Al(C2H5)(CH3) adsorbed on Al-terminated Al3Ti(110) / rev-vdW-DF2 (remark: some starts fell apart, so it may be short-lived) / closest Al(ads)–Ti(surf) contact 2.88 angstrom / minimum Al-Al bond length between adsorbate and surface 3.02 angstrom / longest Al–C bond in the adsorbed species 2.01 angstrom / intra-adsorbate C–C bond length 1.54 angstrom